Formula, Case, Method, Transition-state H–H bond length for the bond being broken [angstrom], "Imaginary frequency of the transition state (magnitude, rigid slab) [cm^-1]", net atomic Bader charges summed over the adsorbate in the transition state [e]
the reaction H2* → 2 H* on Mo(110) precovered with 2.7 N(CH3)2 per nm², 1.12 nm² cell, rev-vdW-DF2, 0.95, 68, -0.27